Computed values

[r2SCAN+rVV10] Al2 Ba2 Sb3 [C2/m, No. 12] (remark: metallic, and in good metals electrons carry most of the heat): K/G = 2.45, v_l = 3.33 km/s, S-wave velocity V_S = 1.71 km/s, mean sound velocity v_m = 1.92 km/s, Θ_D = 178 K, minimum lattice thermal conductivity κ_min = 0.36 W/m·K
[r2SCAN] Mo8 Ta3 [C2/m, No. 12] (remark: metallic, and in good metals electrons carry most of the heat): K/G = 2.25, v_l = 5.78 km/s, S-wave velocity V_S = 3.05 km/s, mean sound velocity v_m = 3.41 km/s, Θ_D = 401 K, minimum lattice thermal conductivity κ_min = 1.0 W/m·K
[r2SCAN+U] Cr2 I1 O4 P1 [P21/c, No. 14]: K/G = 2.27, v_l = 5.64 km/s, S-wave velocity V_S = 2.97 km/s, mean sound velocity v_m = 3.32 km/s, Θ_D = 397 K, minimum lattice thermal conductivity κ_min = 1.0 W/m·K
[r2SCAN] ScRhSi [P-62m] (remark: metallic, and in good metals electrons carry most of the heat): K/G = 1.83, v_l = 6.73 km/s, S-wave velocity V_S = 3.78 km/s, mean sound velocity v_m = 4.21 km/s, Θ_D = 501 K, minimum lattice thermal conductivity κ_min = 1.3 W/m·K
[r2SCAN+rVV10] Ba5 P4 [Cmce, No. 64]: K/G = 1.97, v_l = 3.75 km/s, S-wave velocity V_S = 2.06 km/s, mean sound velocity v_m = 2.30 km/s, Θ_D = 215 K, minimum lattice thermal conductivity κ_min = 0.43 W/m·K
[r2SCAN+rVV10] C2H5Cl3O [Pca21, No. 29]: K/G = 2.34, v_l = 2.86 km/s, S-wave velocity V_S = 1.49 km/s, mean sound velocity v_m = 1.67 km/s, Θ_D = 208 K, minimum lattice thermal conductivity κ_min = 0.57 W/m·K
[r2SCAN+rVV10] C4H5N9Zn [P21/c, No. 14]: K/G = 2.31, v_l = 3.52 km/s, S-wave velocity V_S = 1.84 km/s, mean sound velocity v_m = 2.06 km/s, Θ_D = 278 K, minimum lattice thermal conductivity κ_min = 0.82 W/m·K
[r2SCAN] Ca2 Ge4 Ir3 Ni1 [P-4m2, No. 115] (remark: metallic, and in good metals electrons carry most of the heat): K/G = 4.38, v_l = 4.29 km/s, S-wave velocity V_S = 1.79 km/s, mean sound velocity v_m = 2.03 km/s, Θ_D = 232 K, minimum lattice thermal conductivity κ_min = 0.65 W/m·K
[r2SCAN] La8Ge5Si [I-4] (remark: metallic, and in good metals electrons carry most of the heat): K/G = 1.70, v_l = 3.91 km/s, S-wave velocity V_S = 2.25 km/s, mean sound velocity v_m = 2.49 km/s, Θ_D = 240 K, minimum lattice thermal conductivity κ_min = 0.49 W/m·K
[r2SCAN+U] Cr1 F4 In1 [C2/c, No. 15]: K/G = 1.62, v_l = 3.89 km/s, S-wave velocity V_S = 2.26 km/s, mean sound velocity v_m = 2.51 km/s, Θ_D = 308 K, minimum lattice thermal conductivity κ_min = 0.79 W/m·K
[r2SCAN] Mn8 Ta1 Zr3 [Cm, No. 8] (remark: metallic, and in good metals electrons carry most of the heat): K/G = 0.99, v_l = 5.00 km/s, S-wave velocity V_S = 3.28 km/s, mean sound velocity v_m = 3.59 km/s, Θ_D = 424 K, minimum lattice thermal conductivity κ_min = 1.0 W/m·K
[r2SCAN] Lu1 Zn12 [I4/mmm, No. 139] (remark: metallic, and in good metals electrons carry most of the heat): K/G = 1.59, v_l = 4.65 km/s, S-wave velocity V_S = 2.72 km/s, mean sound velocity v_m = 3.01 km/s, Θ_D = 365 K, minimum lattice thermal conductivity κ_min = 0.93 W/m·K
[r2SCAN] Hf5 Sc1 Zr2 [Fmm2, No. 42] (remark: metallic, and in good metals electrons carry most of the heat): K/G = 1.74, v_l = 4.14 km/s, S-wave velocity V_S = 2.36 km/s, mean sound velocity v_m = 2.62 km/s, Θ_D = 276 K, minimum lattice thermal conductivity κ_min = 0.61 W/m·K
[r2SCAN] Mn1 Ni4 Sn1 [C2/m, No. 12] (remark: metallic, and in good metals electrons carry most of the heat): K/G = 2.48, v_l = 5.33 km/s, S-wave velocity V_S = 2.73 km/s, mean sound velocity v_m = 3.06 km/s, Θ_D = 393 K, minimum lattice thermal conductivity κ_min = 1.1 W/m·K
[r2SCAN+rVV10] Rb3ScAs2 [Ibam]: K/G = 1.96, v_l = 3.03 km/s, S-wave velocity V_S = 1.67 km/s, mean sound velocity v_m = 1.86 km/s, Θ_D = 168 K, minimum lattice thermal conductivity κ_min = 0.32 W/m·K
[r2SCAN] B6 Ta2 V1 [P6/mmm, No. 191] (remark: metallic, and in good metals electrons carry most of the heat): K/G = 1.29, v_l = 7.55 km/s, S-wave velocity V_S = 4.66 km/s, mean sound velocity v_m = 5.14 km/s, Θ_D = 745 K, minimum lattice thermal conductivity κ_min = 2.2 W/m·K
[r2SCAN] Ba2 Ga1 In2 [C2/m, No. 12] (remark: metallic, and in good metals electrons carry most of the heat): K/G = 1.58, v_l = 3.21 km/s, S-wave velocity V_S = 1.88 km/s, mean sound velocity v_m = 2.09 km/s, Θ_D = 188 K, minimum lattice thermal conductivity κ_min = 0.36 W/m·K
[r2SCAN] In1 Nb6 Zn1 [Cmmm, No. 65] (remark: metallic, and in good metals electrons carry most of the heat): K/G = 2.73, v_l = 5.33 km/s, S-wave velocity V_S = 2.65 km/s, mean sound velocity v_m = 2.97 km/s, Θ_D = 338 K, minimum lattice thermal conductivity κ_min = 0.87 W/m·K
[r2SCAN+U] BiMgCo3O8 [R-3m]: K/G = 1.48, v_l = 6.36 km/s, S-wave velocity V_S = 3.79 km/s, mean sound velocity v_m = 4.20 km/s, Θ_D = 558 K, minimum lattice thermal conductivity κ_min = 1.5 W/m·K
[r2SCAN] Cu3 Ge4 Ru1 Sr2 [P-4m2, No. 115] (remark: metallic, and in good metals electrons carry most of the heat): K/G = 2.00, v_l = 4.58 km/s, S-wave velocity V_S = 2.51 km/s, mean sound velocity v_m = 2.80 km/s, Θ_D = 315 K, minimum lattice thermal conductivity κ_min = 0.76 W/m·K
[r2SCAN+rVV10] Al1 S3 Te1 [P21/c, No. 14]: K/G = 1.56, v_l = 3.53 km/s, S-wave velocity V_S = 2.07 km/s, mean sound velocity v_m = 2.30 km/s, Θ_D = 234 K, minimum lattice thermal conductivity κ_min = 0.50 W/m·K
[r2SCAN] Fe3 Te4 [R-3, No. 148] (remark: metallic, and in good metals electrons carry most of the heat): K/G = 3.92, v_l = 2.61 km/s, S-wave velocity V_S = 1.14 km/s, mean sound velocity v_m = 1.29 km/s, Θ_D = 134 K, minimum lattice thermal conductivity κ_min = 0.33 W/m·K
[r2SCAN+rVV10] Co1 N1 Sr2 [P4/mmm, No. 123] (remark: metallic, and in good metals electrons carry most of the heat): K/G = 2.03, v_l = 4.73 km/s, S-wave velocity V_S = 2.58 km/s, mean sound velocity v_m = 2.87 km/s, Θ_D = 293 K, minimum lattice thermal conductivity κ_min = 0.64 W/m·K
[r2SCAN] ZrNiPtIn [F-43m] (remark: metallic, and in good metals electrons carry most of the heat): K/G = 4.52, v_l = 4.33 km/s, S-wave velocity V_S = 1.79 km/s, mean sound velocity v_m = 2.02 km/s, Θ_D = 235 K, minimum lattice thermal conductivity κ_min = 0.67 W/m·K
[r2SCAN] Hf1 Mg2 Zr2 [I4/mmm, No. 139] (remark: metallic, and in good metals electrons carry most of the heat): K/G = 1.68, v_l = 4.53 km/s, S-wave velocity V_S = 2.61 km/s, mean sound velocity v_m = 2.90 km/s, Θ_D = 305 K, minimum lattice thermal conductivity κ_min = 0.68 W/m·K
[r2SCAN] Co1 Ga1 Ir1 Mn1 [F-43m, No. 216] (remark: metallic, and in good metals electrons carry most of the heat): K/G = 2.19, v_l = 5.04 km/s, S-wave velocity V_S = 2.68 km/s, mean sound velocity v_m = 3.00 km/s, Θ_D = 378 K, minimum lattice thermal conductivity κ_min = 1.0 W/m·K
[r2SCAN] BaAg3Ga [Fmm2] (remark: metallic, and in good metals electrons carry most of the heat): K/G = 5.25, v_l = 3.08 km/s, S-wave velocity V_S = 1.20 km/s, mean sound velocity v_m = 1.36 km/s, Θ_D = 140 K, minimum lattice thermal conductivity κ_min = 0.37 W/m·K
[r2SCAN] Co3 Cu1 Ti4 [Pmmm, No. 47] (remark: metallic, and in good metals electrons carry most of the heat): K/G = 2.06, v_l = 6.16 km/s, S-wave velocity V_S = 3.35 km/s, mean sound velocity v_m = 3.74 km/s, Θ_D = 466 K, minimum lattice thermal conductivity κ_min = 1.3 W/m·K
[r2SCAN+rVV10] Ba1 Bi1 Cu1 Te3 [P21/m, No. 11]: K/G = 1.80, v_l = 3.06 km/s, S-wave velocity V_S = 1.73 km/s, mean sound velocity v_m = 1.92 km/s, Θ_D = 178 K, minimum lattice thermal conductivity κ_min = 0.35 W/m·K
[r2SCAN] La2 Pt3 [Immm, No. 71] (remark: metallic, and in good metals electrons carry most of the heat): K/G = 4.07, v_l = 3.40 km/s, S-wave velocity V_S = 1.46 km/s, mean sound velocity v_m = 1.65 km/s, Θ_D = 173 K, minimum lattice thermal conductivity κ_min = 0.43 W/m·K
[r2SCAN+rVV10] Si2NCl5 [P21/c]: K/G = 2.00, v_l = 2.73 km/s, S-wave velocity V_S = 1.50 km/s, mean sound velocity v_m = 1.67 km/s, Θ_D = 169 K, minimum lattice thermal conductivity κ_min = 0.37 W/m·K
[r2SCAN] Zr6BBi2 [P-62m] (remark: metallic, and in good metals electrons carry most of the heat): K/G = 1.77, v_l = 4.88 km/s, S-wave velocity V_S = 2.77 km/s, mean sound velocity v_m = 3.08 km/s, Θ_D = 330 K, minimum lattice thermal conductivity κ_min = 0.75 W/m·K